Calculated properties

α-cristobalite SiO2(101) at a hydroxyl coverage of 4.9 nm⁻² (one OH per silanol Si), reaction O-SiMe2(OMe)* + H2O → O-SiMe2(OH)* + MeOH (co-reactant's ligand exchange; following O-H* + SiMe2(OMe)2 → O-SiMe2(OMe)* + MeOH; the grafted Si is bonded to one O of the surface), simulation box cross-sectional area: 1.63 nm2; transition-state theory on HSE06-D3(BJ)//r²SCAN+rVV10 with a ωB97M-V cluster correction (remark: r2SCAN+rVV10 missed its lab check on barriers; a higher saddle may lie on the way); log10(kf/s⁻¹) at 300 °C starting from the adsorbed pre-reaction complex -0.5; log10(kf/s⁻¹) at 400 °C starting from the adsorbed pre-reaction complex 1.3
silicon (100)-(2×1) surface whose dimers each carry one NH2 and one H, with NH2 always on the same side of the row, etch step (*Si)2(*SiH)Si(NH2) + HF(g) + HF(g) → (*Si)(*SiH)SiF(NH2) + *SiH + HF(g) (HF breaking the Si-Si back bond, with a second HF as the proton's relay), simulation box with 1.18 nm² in-plane area; transition-state theory on rev-vdW-DF2//r²SCAN+rVV10 (remark: r2SCAN+rVV10 missed its lab check on barriers; a higher saddle may lie on the way; a lower path may exist; the relay never takes the proton); log₁₀[k(25 °C)/s⁻¹] for reaction from the adsorbed complex -19.0; log₁₀[k(250 °C)/s⁻¹] for reaction from the adsorbed complex -4.8; log₁₀[k(600 °C)/s⁻¹] for reaction from the adsorbed complex 2.9
otherwise clean GaAs(111)A (2×2), reaction AsH2C(CH3)3(g) + Cl* → AsHC(CH3)3* + HCl(g) (exchange with a surface group; the molecule's H atom bonds to the surface group's Cl atom, and the rest of the molecule stays on the surface) at a surface Ga atom, neighbouring As site occupied by H, cell area 1.66 nm²; transition-state theory on HSE06-D3(BJ)//r²SCAN+rVV10 (remark: not checked against measurements; the barrier may be largely the molecule's release from another site; the products lie above the transition state); lg(k/s⁻¹), adsorbed state → TS, at 400 °C 1.1; lg(k/s⁻¹), adsorbed state → TS, at 550 °C 3.3; lg(k/s⁻¹), adsorbed state → TS, at 700 °C 4.9
hydrogen-terminated germanium (110) with one Ge-H bond per top-layer atom, etch step (*Ge)(*GeH)GeF2 → the surface without it + GeF2(g) (GeF2 leaving; once the site has reacted with 1 HF), simulation box with 1.36 nm² in-plane area; transition-state theory on HSE06-D3(BJ)//r²SCAN+rVV10 (remark: r2SCAN+rVV10 missed its lab check on barriers); log (base 10) of the elementary rate constant for barrier crossing, in 1/s, at a temperature of 25 °C -13.7; log (base 10) of the elementary rate constant for barrier crossing, in 1/s, at a temperature of 250 °C -1.7; log (base 10) of the elementary rate constant for barrier crossing, in 1/s, at a temperature of 600 °C 4.6